Calculations on tetragonal MgN2 (I4/mmm, tetragonal) with DFT-PBEsol (remark: without LO-TO splitting) yield a highest optical phonon frequency at Γ of 1504 1/cm. With DFT-PBE, we obtain for tetragonal K2PdPbO4 (I-4m2, tetragonal) (remark: without LO-TO splitting) a highest optical phonon frequency at Γ of 456 1/cm.